We ran mBEEF on the (100) surface of Ag2Te2Se in C2/m (10.4 Å film) and found that its electronic DOS in a window of about ±0.2 eV centered on the Fermi energy is 0.398 states/eV per atom.
When the (001) surface of NaRuPb2O6 in P21/c (8.1 Å film) is calculated with DFT-HSE06 (remark: doubtful: the cells may differ in a second way, such as a distortion that only some of them made, so their differences needn't come from the stated change), the electronic DOS in a window of about ±0.2 eV centered on the Fermi energy is 0.078 states/eV per atom, the DOS spin polarization near E_F is -54.28 % and the largest on-site spin moment is 0.749 Bohr magnetons.
We ran DFT-HSE06 on a (100)-oriented film of BaAgCuSb2 (about 7 Å thick (on the ordered crystal's own axes), with Li for the outermost Cu) and found that its electronic DOS in a window of about ±0.2 eV centered on the Fermi energy is 0.337 states/eV per atom.
We ran DFT-PBEsol on a (100)-oriented surface of PuSbTe in P4/nmm, tetragonal (8.5 Å film) and found that its electronic DOS in a window of about ±0.2 eV centered on the Fermi energy is 2.710 states/eV per atom, its DOS spin polarization near E_F is 95.11 % and its largest on-site spin moment is 5.007 Bohr magnetons.
We ran DFT-HSE06 on Pt2Pd2Sn in C2/m and found that its electronic DOS in a window of about ±0.2 eV centered on the Fermi energy is 0.401 states/eV per atom.
We ran rVV10 on an atomically thin sheet of NbCoTe2 in Cmce, orthorhombic (2 layers) and found that its electronic DOS in a window of about ±0.2 eV centered on the Fermi energy is 0.906 states/eV per atom.
We ran DFT-PBEsol on the (110) surface of Ba3MgAg2 in P4/mmm (5.7 Å film) and found that its electronic DOS in a window of about ±0.2 eV centered on the Fermi energy is 0.889 states/eV per atom.
We ran rev-vdW-DF2 on a (111)-oriented surface of Mg6Ga2N in Fm-3m, cubic (19.8 Å film) and found that its electronic DOS in a window of about ±0.2 eV centered on the Fermi energy is 0.372 states/eV per atom.